Computed values

crystal	space group	functional	result
C₁₆H₁₄N₂O₂	P1̄	r²SCAN+rVV10	minimum hydrogen–oxygen bond distance d_min 1.01 angstrom; minimum carbon–hydrogen bond distance d_min 1.08 angstrom; minimum carbon–nitrogen bond distance d_min 1.29 angstrom; minimum carbon–oxygen bond distance d_min 1.34 angstrom; shortest C–C distance 1.38 angstrom
Co2Ir3	R-3m	r2SCAN	minimum cobalt–iridium bond distance d_min 2.58 angstrom